Relaxed structures from a DFT study of interstitial C near the interface of SiO2 on 4H-SiC(1-100)

They can include metastable forms and reference structures, such as a clean host or a free molecule. Learned potentials proposed many of the starting structures, and made any amorphous part.

A periodic cell (C81H4O69Si112, net moment 2 μB), relaxed in r2SCAN:
266
Lattice="12.3112 0 0 0 10.0772 0 -0.1149 0.7693 25.09" pbc="T T T"
Si 7.612 5.143 0.202
C 7.764 7.048 0.211
C 1.493 7.173 0.232
H 3.013 9.968 0.183
Si 4.504 5.117 0.301
Si 1.47 5.267 0.325
Si 10.732 5.123 0.355
C 4.539 6.979 0.399
C 10.733 7.017 0.359
Si 6.173 7.763 1.044
C 6.091 4.536 1.117
C 9.141 4.524 1.149
C 6.126 9.655 1.108
Si 12.275 2.634 1.183
Si 2.992 2.722 1.157
Si 6.111 2.679 1.208
C 12.284 4.521 1.188
C 2.984 4.596 1.244
Si 3.006 7.724 1.2
Si 9.21 7.739 1.202
Si 12.268 7.742 1.179
C 3.026 9.592 1.216
C 9.171 9.634 1.188
C 12.208 9.618 1.207
Si 9.173 2.681 1.255
Si 4.577 0.177 2.027
C 4.54 2.073 2.026
Si 1.473 0.161 2.059
Si 7.638 0.166 2.09
Si 10.701 0.167 2.114
C 1.499 2.046 2.059
C 7.635 2.057 2.112
C 10.728 2.063 2.098
Si 6.111 5.211 2.914
Si 9.172 5.195 2.935
C 6.156 7.11 2.886
C 12.275 7.083 2.947
Si 3.023 5.214 2.989
Si 12.269 5.182 2.964
C 3.027 7.103 2.968
C 9.201 7.091 2.957
Si 1.495 2.68 3.84
Si 4.56 2.688 3.819
C 4.578 4.58 3.83
C 7.641 4.575 3.83
C 10.717 4.572 3.836
Si 4.598 7.729 3.8
Si 7.662 7.719 3.833
Si 10.738 7.713 3.847
C 1.484 9.609 3.84
C 4.584 9.618 3.812
Si 7.647 2.686 3.862
Si 10.73 2.685 3.858
C 1.488 4.569 3.871
Si 1.493 7.722 3.854
C 7.652 9.605 3.851
C 10.721 9.601 3.869
Si 3.036 0.162 4.71
Si 6.111 0.166 4.719
Si 9.189 0.164 4.746
Si 12.265 0.163 4.739
C 3.031 2.059 4.717
C 6.101 2.06 4.712
C 9.193 2.061 4.745
C 12.267 2.059 4.734
Si 1.49 5.205 5.641
Si 4.58 5.209 5.605
Si 7.654 5.21 5.609
Si 10.727 5.207 5.615
C 1.495 7.099 5.633
C 4.59 7.105 5.591
C 7.665 7.101 5.61
C 10.738 7.098 5.623
Si 3.032 2.687 6.489
Si 6.114 2.687 6.478
Si 9.2 2.689 6.515
Si 12.264 2.688 6.505
C 3.042 4.577 6.513
C 6.113 4.575 6.484
C 9.197 4.578 6.504
C 12.255 4.577 6.52
Si 3.049 7.723 6.497
Si 6.127 7.728 6.488
Si 9.201 7.727 6.508
Si 12.268 7.724 6.523
C 3.037 9.612 6.491
C 6.122 9.615 6.493
C 9.201 9.615 6.517
C 12.269 9.612 6.514
C 4.578 2.061 7.344
C 1.486 2.062 7.375
C 7.653 2.064 7.372
C 10.74 2.071 7.418
Si 1.497 10.245 7.388
Si 4.58 10.243 7.367
Si 7.661 10.247 7.386
Si 10.739 10.25 7.411
Si 3.046 5.207 8.299
Si 6.116 5.209 8.251
Si 9.202 5.214 8.283
Si 12.253 5.21 8.302
C 3.054 7.101 8.285
C 6.139 7.101 8.257
C 9.207 7.106 8.285
C 12.265 7.103 8.307
Si 1.48 2.683 9.144
Si 4.586 2.69 9.096
Si 7.655 2.693 9.139
C 7.649 4.581 9.116
C 4.59 9.601 9.133
Si 10.743 2.699 9.205
C 1.483 4.573 9.167
C 4.602 4.579 9.182
C 10.72 4.591 9.231
Si 1.507 7.728 9.169
Si 4.616 7.718 9.153
Si 7.669 7.734 9.165
Si 10.725 7.734 9.201
C 1.495 9.615 9.168
C 7.673 9.619 9.159
C 10.749 9.623 9.19
C 3.046 2.033 9.928
C 6.102 2.056 9.975
C 9.188 2.066 10.038
Si 3.055 10.213 10.02
Si 6.122 10.25 10.008
C -0.022 2.084 10.124
Si -0.029 10.257 10.096
Si 9.21 10.261 10.061
Si 1.481 5.223 10.933
Si 7.643 5.223 10.862
C 1.514 7.114 10.948
C 4.661 7.101 10.937
C 7.678 7.121 10.948
Si 4.645 5.208 10.995
Si 10.715 5.247 11.037
C 10.71 7.139 11.009
Si 3.034 2.69 11.623
Si 6.062 2.663 11.729
Si 9.204 2.675 11.809
C 3.033 4.575 11.757
C 9.119 4.551 11.791
Si 3.108 7.685 11.784
Si -0.032 7.752 11.828
Si 6.169 7.788 11.838
C 3.071 9.556 11.805
C 6.134 9.662 11.774
Si -0.02 2.747 11.939
C 6.203 4.537 11.874
C -0.046 4.641 11.942
Si 9.175 7.806 11.883
C -0.02 9.616 11.893
C 9.22 9.683 11.852
C 4.511 2.076 12.604
C 7.599 2.103 12.645
C 1.608 2.048 12.655
C 10.731 2.081 12.726
Si 1.566 10.224 12.69
Si 4.588 10.263 12.665
Si 7.646 10.315 12.684
Si 10.764 10.287 12.8
O 8.697 4.926 13.165
O 3.292 6.907 13.231
O 12.236 7.093 13.332
Si 7.154 4.432 13.539
Si 2.994 5.32 13.463
O 6.377 7.473 13.466
O 8.975 7.545 13.512
Si 0.085 5.493 13.629
H 10.661 2.467 13.753
O 7.302 2.818 13.901
O 2.117 2.519 13.958
Si 3.762 2.76 14.139
H 4.624 9.804 14.069
O 1.568 5.242 14.21
O 7.607 9.7 14.196
O 1.73 9.772 14.233
O 4.008 4.387 14.338
Si 7.652 8.07 14.332
O 10.855 9.845 14.376
O 11.39 5.051 14.808
O 6.663 5.109 14.885
O 4.202 2.056 15.5
O 2.839 7.776 15.649
Si 1.8 9.025 15.657
O 7.654 7.786 15.921
Si 11.221 9.399 15.894
O 0.285 8.541 15.968
Si 11.332 4.662 16.377
Si 6.113 5.148 16.399
O 5.063 6.381 16.449
O 10.997 3.079 16.484
O 10.023 8.551 16.521
Si 3.982 7.515 16.776
O 2.325 10.088 16.775
O 11.455 0.587 16.863
Si 4.212 2.812 16.933
O 5.497 3.765 16.969
O 2.958 3.818 17.111
O 0.448 4.898 17.149
O 10.123 5.469 17.063
O 4.659 8.992 17.078
Si 8.565 8.352 17.175
O 7.41 5.28 17.307
Si 11.675 2.019 17.505
O 0.925 2.389 17.715
Si 3.643 10.12 17.732
Si 1.53 3.89 17.847
O 7.962 9.752 17.783
O 4.222 1.544 17.949
Si 8.811 5.567 18.004
O 3.125 7.105 18.101
O 8.684 7.18 18.327
O 11.038 2.185 18.977
O 8.946 4.418 19.154
O 3.278 9.539 19.204
Si 8.154 10.263 19.342
O 1.813 4.292 19.387
Si 3.386 7.932 19.472
O 9.707 9.821 19.559
O 7.969 1.829 19.705
O 4.936 7.551 19.811
O 7.155 9.252 20.153
Si 8.565 3.312 20.304
O 11.795 8.219 20.373
O 2.202 7.561 20.493
Si 11.263 2.208 20.583
Si 10.72 9.402 20.746
Si 6.104 8.165 20.766
Si 1.223 4.343 20.891
O 11.525 0.693 21.105
O 9.882 2.855 21.139
O 0.185 3.12 21.073
O 0.435 5.76 21.052
Si 0.7 7.36 21.074
O 7.718 4.275 21.363
O 6.801 6.849 21.431
O 5.215 9.102 21.721
O 9.68 8.977 21.907
O 2.455 4.134 21.962
Si 7.726 5.712 22.169
O 9.187 6.452 22.316
O 0.716 7.881 22.59
Si 9.349 7.909 23.048
O 2.883 9.26 23.056
Si 4.486 9.429 23.085
O 4.94 0.851 23.516
Si 2.738 4.461 23.524
Si 1.425 8.849 23.648
O 7.3 5.45 23.727
O 0.695 10.309 23.695
O 7.631 0.914 23.849
O 4.095 5.347 23.844
O 10.457 0.859 23.9
O 1.454 5.385 23.924
O 7.975 8.246 23.907
H 10.663 5.468 24.035
O 10.633 8.107 24.029
C 5.005 8.277 24.326
Si 6.158 1.211 24.517
Si 11.935 1.036 24.588
Si 9.043 1.198 24.616
O 2.819 3.206 24.597
O 12.178 2.651 24.789
O 6.032 2.809 24.793
O 9.065 2.817 24.843

A periodic cell (C81H4O69Si112, charge +2), relaxed in r2SCAN:
266
Lattice="12.3112 0 0 0 10.0772 0 -0.1149 0.7693 25.09" pbc="T T T"
C 1.549 7.193 0.212
C 4.655 7.245 0.213
H 3.101 10.058 0.19
Si 1.527 5.307 0.328
C 7.739 7.102 0.299
C 10.741 7.068 0.327
Si 7.563 5.227 0.392
Si 10.771 5.183 0.352
Si 4.661 5.375 0.454
C 9.174 4.573 1.135
Si 0.003 7.795 1.126
C 12.301 9.712 1.149
Si 6.141 2.7 1.247
Si 9.212 2.732 1.24
Si 3.089 2.788 1.183
C 0.017 4.6 1.209
C 3.094 4.683 1.168
Si 3.091 7.809 1.153
Si 6.185 7.831 1.156
Si 9.244 7.793 1.223
C 3.086 9.67 1.216
C 6.212 9.704 1.2
C 9.246 9.69 1.175
Si 0.044 2.751 1.265
C 6.116 4.596 1.327
C 10.798 2.115 2.042
Si 1.551 0.23 2.066
Si 4.632 0.226 2.07
Si 7.721 0.222 2.125
Si 10.778 0.215 2.091
C 1.568 2.129 2.066
C 4.587 2.119 2.059
C 7.695 2.114 2.114
C 0.003 7.158 2.909
C 3.091 7.168 2.928
C 6.178 7.154 2.93
Si 0.002 5.26 2.985
Si 3.086 5.283 2.989
Si 9.213 5.256 2.967
C 9.239 7.148 2.965
Si 6.161 5.257 3.057
C 10.766 4.627 3.831
Si 1.546 7.783 3.834
Si 4.631 7.786 3.839
Si 10.786 7.773 3.849
C 1.539 9.67 3.828
C 4.631 9.671 3.836
C 10.785 9.662 3.845
Si 1.549 2.746 3.869
Si 4.606 2.742 3.862
Si 7.703 2.739 3.884
Si 10.79 2.741 3.86
C 1.545 4.635 3.853
C 4.603 4.631 3.878
C 7.709 4.626 3.884
Si 7.705 7.776 3.863
C 7.717 9.659 3.869
Si 0.01 0.216 4.744
Si 3.083 0.215 4.732
Si 6.166 0.217 4.742
C 0.007 2.115 4.728
C 3.076 2.111 4.73
C 6.156 2.112 4.72
C 9.256 2.11 4.733
Si 9.253 0.214 4.756
Si 1.543 5.261 5.649
Si 10.774 5.259 5.632
C 7.71 7.149 5.622
C 10.788 7.149 5.612
C 1.545 7.153 5.609
C 4.628 7.152 5.606
Si 4.612 5.258 5.651
Si 7.712 5.258 5.658
Si 0 2.737 6.519
Si 3.076 2.734 6.514
Si 6.164 2.734 6.5
Si 9.255 2.735 6.528
C -0.005 4.625 6.513
C 3.079 4.623 6.529
C 6.158 4.621 6.5
C 9.254 4.623 6.521
Si 0.007 7.772 6.522
Si 3.089 7.772 6.512
Si 6.17 7.774 6.507
Si 9.251 7.775 6.517
C 0.008 9.66 6.506
C 3.081 9.659 6.496
C 6.169 9.66 6.498
C 9.256 9.662 6.514
C 1.531 2.105 7.38
C 4.625 2.104 7.35
C 7.706 2.107 7.374
C 10.79 2.114 7.418
Si 1.543 10.289 7.399
Si 4.626 10.286 7.381
Si 7.71 10.291 7.394
Si 10.79 10.294 7.417
Si 3.089 5.247 8.318
Si 6.161 5.249 8.275
Si -0.011 5.252 8.312
Si 9.251 5.253 8.305
C 0.003 7.144 8.296
C 3.095 7.141 8.285
C 6.181 7.14 8.261
C 9.253 7.146 8.28
Si 4.631 2.727 9.114
C 7.696 4.617 9.127
C 4.633 9.638 9.137
Si 1.524 2.72 9.159
Si 7.702 2.731 9.156
Si 10.789 2.737 9.218
C 1.529 4.609 9.167
C 4.645 4.615 9.19
C 10.767 4.627 9.237
Si 1.552 7.766 9.177
Si 4.658 7.754 9.162
Si 7.714 7.77 9.166
Si 10.773 7.772 9.198
C 1.541 9.652 9.166
C 7.715 9.656 9.153
C 10.793 9.66 9.182
C 3.091 2.068 9.937
C 6.147 2.089 9.985
C 9.234 2.103 10.046
Si 3.099 10.248 10.03
Si 6.165 10.283 10.018
C 0.021 2.115 10.123
Si 0.014 10.291 10.092
Si 9.25 10.297 10.056
Si 1.531 5.251 10.935
Si 7.686 5.251 10.882
C 1.562 7.142 10.947
C 4.702 7.128 10.936
C 7.719 7.149 10.936
Si 4.689 5.236 11.008
Si 10.759 5.276 11.05
C 10.758 7.167 10.993
Si 3.077 2.717 11.643
Si 6.103 2.687 11.749
Si 9.246 2.7 11.831
C 3.079 4.604 11.766
C 9.159 4.579 11.818
Si 3.154 7.716 11.792
Si 0.01 7.779 11.821
Si 6.211 7.811 11.832
C 3.111 9.586 11.806
C 6.172 9.685 11.781
C 9.25 9.706 11.828
Si 0.022 2.767 11.945
C 6.243 4.562 11.887
C 0.009 4.66 11.921
Si 9.221 7.831 11.859
C 0.018 9.64 11.87
C 4.549 2.1 12.631
C 1.645 2.066 12.661
C 7.64 2.119 12.663
C 10.775 2.09 12.735
Si 1.596 10.239 12.684
Si 4.625 10.286 12.679
Si 7.687 10.328 12.694
Si 10.792 10.291 12.766
O 8.722 4.938 13.194
O 3.349 6.945 13.242
O -0.037 7.106 13.316
O 6.426 7.462 13.447
Si 3.05 5.356 13.473
O 9.031 7.539 13.475
Si 7.175 4.447 13.565
Si 0.152 5.507 13.592
H 10.712 2.465 13.766
O 7.33 2.831 13.916
O 2.141 2.535 13.966
H 4.657 9.816 14.08
Si 3.783 2.781 14.168
O 1.622 5.283 14.207
O 1.719 9.716 14.206
O 7.656 9.68 14.195
Si 7.711 8.046 14.301
O 10.816 9.723 14.293
O 4.037 4.409 14.362
O 11.463 4.973 14.722
O 6.641 5.096 14.913
O 4.159 2.092 15.555
Si 1.759 8.995 15.642
O 2.82 7.764 15.721
Si 11.226 9.375 15.816
O 7.742 7.69 15.872
O 0.252 8.455 15.931
Si 11.332 4.669 16.293
Si 6.06 5.156 16.417
O 11.654 0.655 16.549
O 10.949 3.11 16.471
O 5.063 6.432 16.494
O 9.996 8.739 16.62
O 2.251 10.121 16.714
O 10.078 5.553 16.773
Si 3.955 7.53 16.859
Si 4.128 2.837 16.992
O 5.401 3.81 17.029
O 2.861 3.824 17.214
O 0.381 4.924 17.183
Si 8.551 8.29 17.168
O 4.57 9.021 17.212
O 7.356 5.261 17.341
Si 11.619 1.978 17.402
Si 8.852 5.514 17.812
O 7.687 9.535 17.792
Si 3.498 10.154 17.753
O 0.784 2.434 17.876
Si 1.43 3.918 17.933
O 4.107 1.561 18.004
O 3.145 7.072 18.2
O 8.768 7.093 18.282
O 10.776 1.776 18.764
O 9.174 4.208 18.763
O 2.954 9.585 19.181
O 7.709 1.805 19.309
Si 7.819 10.214 19.267
O 1.673 4.32 19.504
Si 3.093 8.004 19.521
O 9.334 9.714 19.623
Si 8.481 3.183 19.836
O 4.53 7.816 20.239
O 6.686 9.525 20.259
Si 10.95 1.961 20.355
O 1.803 7.543 20.357
O 11.408 8.019 20.495
O 12.025 3.076 20.715
O 7.693 4.333 20.712
O 6.949 6.936 20.751
Si 10.392 9.275 20.753
O 9.548 2.567 20.89
Si 0.833 4.197 20.872
Si 5.937 8.217 20.89
O 11.287 10.606 21.045
Si 0.418 7.271 21.115
O 0.203 5.657 21.216
Si 7.677 5.723 21.498
O 9.353 8.924 21.945
O 1.673 3.556 22.162
O 8.922 6.343 22.367
O 5.555 8.322 22.478
O 0.615 7.872 22.604
O 6.602 5.183 22.652
Si 9.146 7.832 23.074
O 3.014 8.927 23.095
Si 1.478 8.77 23.604
Si 4.56 8.921 23.598
O 0.858 10.313 23.632
Si 1.57 3.678 23.745
C 6.314 5.548 23.813
O 5.04 10.489 23.754
O 7.693 0.939 23.884
O 10.584 1.006 23.897
O 1.332 5.254 23.998
H 10.72 5.501 24.037
O 5.035 5.566 24.003
O 10.476 8.092 23.985
O 7.818 8.183 23.964
Si 12.089 1.05 24.507
Si 6.216 1.152 24.59
Si 9.12 1.259 24.608
O 0.23 2.792 24.566
O 2.807 3.147 24.648
O 6.01 2.778 24.816
O 9.11 2.884 24.817

A periodic cell (C81H4O69Si112, charge +1, net moment 1 μB), relaxed in r2SCAN:
266
Lattice="12.3112 0 0 0 10.0772 0 -0.1149 0.7693 25.09" pbc="T T T"
Si 4.622 4.781 0.139
H 2.976 0.01 0.209
Si 7.655 5.125 0.197
C 7.779 7.051 0.193
C 1.523 7.192 0.193
Si 10.778 5.133 0.33
Si 1.54 5.272 0.274
C 10.756 7.025 0.34
C 6.162 4.479 1.125
C 9.188 4.532 1.132
Si 6.282 7.84 1.068
C 6.167 9.697 1.109
Si 6.17 2.643 1.237
Si 2.979 2.691 1.16
Si 9.211 2.688 1.244
Si 12.293 2.659 1.173
C 0.028 4.544 1.151
C 3.062 4.586 1.168
Si 9.245 7.746 1.197
Si 12.29 7.756 1.16
Si 2.978 7.867 1.155
C 9.199 9.639 1.171
C 12.231 9.635 1.19
C 2.999 9.701 1.236
Si 4.585 0.207 2.037
C 4.564 2.084 2.017
Si 1.458 0.211 2.083
Si 7.694 0.18 2.1
Si 10.728 0.18 2.103
C 1.492 2.081 2.083
C 7.686 2.053 2.121
C 10.755 2.076 2.089
C 6.149 7.113 2.809
Si -0.006 5.198 2.938
Si 3.073 5.226 2.926
Si 6.132 5.198 2.891
Si 9.205 5.202 2.922
C -0.013 7.099 2.922
C 3.071 7.128 2.88
C 9.223 7.1 2.942
Si 1.511 2.708 3.848
Si 4.579 2.702 3.817
C 1.532 4.597 3.833
C 4.602 4.596 3.807
C 7.666 4.589 3.811
C 10.751 4.585 3.814
Si 1.517 7.738 3.823
Si 4.609 7.747 3.776
Si 7.682 7.726 3.811
Si 10.762 7.727 3.837
C 1.5 9.624 3.837
C 4.603 9.63 3.801
C 7.672 9.608 3.843
Si 7.676 2.697 3.867
Si 10.755 2.698 3.853
C 10.742 9.615 3.856
Si 3.051 0.178 4.709
Si 6.131 0.178 4.717
Si 9.213 0.174 4.745
Si 12.282 0.178 4.743
C 3.051 2.075 4.708
C 6.123 2.072 4.7
C 9.218 2.072 4.739
C 12.287 2.076 4.732
Si 1.519 5.221 5.619
Si 4.598 5.22 5.592
Si 7.673 5.217 5.599
Si 10.752 5.218 5.603
C 1.522 7.114 5.6
C 4.606 7.117 5.558
C 7.672 7.109 5.581
C 10.757 7.109 5.605
Si -0.029 2.701 6.505
Si 3.05 2.699 6.487
Si 6.131 2.697 6.476
Si 9.221 2.699 6.514
C -0.03 4.591 6.5
C 3.062 4.589 6.496
C 6.13 4.585 6.468
C 9.218 4.589 6.487
Si -0.023 7.736 6.508
Si 3.067 7.736 6.484
Si 6.14 7.738 6.475
Si 9.216 7.736 6.493
C -0.026 9.623 6.507
C 3.054 9.624 6.481
C 6.137 9.624 6.481
C 9.217 9.623 6.507
C 4.595 2.07 7.336
C 1.505 2.073 7.368
C 7.671 2.073 7.363
C 10.758 2.081 7.412
Si 1.513 10.256 7.387
Si 4.595 10.253 7.365
Si 7.677 10.256 7.382
Si 10.756 10.259 7.41
Si 6.129 5.217 8.243
C 6.149 7.109 8.241
Si 3.061 5.216 8.29
Si 9.217 5.221 8.274
Si 12.271 5.22 8.291
C -0.03 7.112 8.288
C 3.068 7.11 8.266
C 9.217 7.114 8.266
Si 1.494 2.691 9.143
Si 4.599 2.697 9.095
Si 7.669 2.7 9.137
C 7.663 4.588 9.103
Si 4.627 7.725 9.147
C 4.602 9.608 9.126
C 7.685 9.626 9.149
Si 10.758 2.707 9.204
C 1.497 4.581 9.156
C 4.614 4.586 9.172
C 10.735 4.599 9.217
Si 1.521 7.736 9.16
Si 7.681 7.741 9.155
Si 10.737 7.742 9.19
C 1.509 9.623 9.161
C 10.761 9.63 9.182
C 3.059 2.04 9.924
C 6.115 2.063 9.969
C 9.201 2.073 10.032
Si 3.067 10.22 10.02
Si 6.134 10.256 10.005
C -0.008 2.091 10.119
Si -0.017 10.264 10.094
Si 9.221 10.267 10.056
Si 1.49 5.228 10.929
Si 7.652 5.227 10.855
C 1.525 7.119 10.936
C 4.668 7.105 10.93
C 7.686 7.126 10.936
Si 4.653 5.212 10.992
Si 10.725 5.251 11.03
C 10.718 7.144 10.995
Si 3.042 2.692 11.626
Si 6.072 2.667 11.727
Si 9.214 2.678 11.809
C 3.04 4.58 11.754
C 9.127 4.555 11.784
Si 3.116 7.69 11.784
Si -0.024 7.758 11.816
Si 6.178 7.793 11.832
C 3.079 9.561 11.801
C 6.142 9.666 11.769
C 9.225 9.685 11.842
Si -0.01 2.749 11.941
C 6.212 4.541 11.865
C -0.039 4.644 11.935
Si 9.181 7.809 11.878
C -0.014 9.62 11.886
C 4.52 2.08 12.603
C 7.609 2.106 12.642
C 1.616 2.043 12.658
C 10.74 2.079 12.726
Si 1.572 10.216 12.695
Si 4.597 10.267 12.664
Si 7.653 10.318 12.682
Si 10.766 10.283 12.795
O 8.701 4.933 13.157
O 3.288 6.917 13.236
O 12.246 7.101 13.318
Si 7.158 4.438 13.534
Si 2.994 5.326 13.464
O 6.383 7.475 13.457
O 8.977 7.546 13.506
Si 0.084 5.502 13.623
H 10.67 2.466 13.753
O 7.309 2.824 13.895
O 2.125 2.514 13.959
Si 3.769 2.763 14.14
H 4.632 9.805 14.067
O 1.565 5.241 14.205
O 1.724 9.716 14.227
O 7.612 9.701 14.193
O 4.008 4.392 14.338
Si 7.655 8.07 14.332
O 10.823 9.808 14.361
O 11.374 5.083 14.799
O 6.649 5.109 14.876
O 4.2 2.063 15.505
O 2.795 7.742 15.74
Si 1.76 8.998 15.67
O 7.644 7.782 15.922
Si 11.184 9.393 15.889
O 0.238 8.513 15.967
Si 11.313 4.68 16.364
Si 6.097 5.155 16.391
O 5.072 6.41 16.448
O 10.986 3.095 16.451
O 9.959 8.635 16.585
O 11.486 0.606 16.796
Si 3.987 7.525 16.828
O 2.276 10.096 16.76
Si 4.182 2.828 16.933
O 5.461 3.788 16.976
O 2.921 3.829 17.097
O 0.426 4.92 17.137
O 10.105 5.465 17.079
O 4.622 9.022 17.11
Si 8.502 8.344 17.215
O 7.4 5.263 17.293
Si 11.648 2.025 17.469
O 0.882 2.413 17.746
Si 3.582 10.145 17.732
Si 1.5 3.91 17.838
O 7.786 9.665 17.887
O 4.166 1.566 17.956
Si 8.787 5.546 18.012
O 3.251 7.088 18.213
O 8.655 7.155 18.347
O 10.945 2.122 18.918
O 8.9 4.388 19.163
O 3.176 9.582 19.203
O 1.776 4.325 19.378
Si 8.008 10.231 19.42
Si 3.308 7.998 19.55
O 9.569 9.785 19.588
O 7.86 1.807 19.723
O 4.771 7.749 20.191
Si 8.518 3.263 20.296
O 2.047 7.586 20.448
O 11.649 8.123 20.376
O 6.993 9.332 20.364
Si 11.199 2.136 20.516
Si 10.629 9.358 20.725
Si 1.149 4.288 20.862
O 0.109 3.067 20.984
Si 6.084 8.148 21.035
O 11.489 10.701 21.038
O 9.83 2.763 21.113
O 0.384 5.708 21.106
Si 0.588 7.317 21.069
O 7.72 4.212 21.402
O 6.86 6.757 21.362
O 2.348 3.958 21.945
O 9.614 8.977 21.924
Si 7.758 5.657 22.165
O 9.213 6.414 22.341
O 5.489 8.702 22.44
O 0.643 7.892 22.573
Si 9.353 7.883 23.045
O 2.893 9.182 23.002
Si 4.432 9.386 23.402
Si 2.682 4.27 23.485
O 4.928 0.835 23.597
Si 1.399 8.847 23.599
O 7.314 5.438 23.731
O 0.735 10.337 23.674
O 7.656 0.913 23.833
O 4.178 4.902 23.751
O 10.488 0.868 23.881
O 1.562 5.398 23.872
O 7.982 8.225 23.908
H 10.705 5.479 24.011
O 10.636 8.124 24.018
Si 6.205 1.239 24.514
Si 11.964 1.057 24.57
Si 9.075 1.205 24.595
O 2.673 3.079 24.631
O 12.186 2.673 24.781
O 6.081 2.824 24.798
O 9.083 2.82 24.833
C 4.798 7.247 24.764
C 4.397 8.463 25.063
